DFT results

Formula  Space group  Method  Remark  E_form [eV atom⁻¹]
W3TiSe6Te2  No. 25  PBE  doubtful: it includes the strain energy of another functional's geometry  -0.47
SrGa3  No. 221  PBE+D3(BJ)  -  -0.23
Pb2HfNbO6  No. 123  PBEsol  -  -2.34
ordered GeS1.75Se0.25  No. 160  PBE  -  -0.17